Simulation summary

hydroxylated m-ZrO2(-111) slab carrying 4.5 bridging OH per nm², MoCl5 adsorbed on a full inhibitor layer of aniline (bound by aniline + OH* → C6H6N* + H2O; 2.3 per nm²), 1.33 nm² cell, gas at 10 Pa by transition-state theory on rev-vdW-DF2//r2SCAN+rVV10 (remark: not checked against measurements; with estimated vibrations) -> log10 of the equilibrium fractional coverage by the intact molecule, ignoring reactions (400 °C) -2.5